Formula  Symmetry  Functional  Result  measured
NaCl-type CdSe  -  r2SCAN  calculated density 6.92 g/cm³; energy above the convex hull of competing phases 104 meV atom⁻¹; crystal binding energy relative to isolated atoms 2.46 eV atom⁻¹; N(EF) 0.04 per eV per atom  CdSe (P63mc): density 5.76 g/cm³, cohesive energy 108.8 kcal/mol (atomization energy per formula unit)
RbFe2F6  Imma  PBE  magnetization M 0.0 μB/atom  -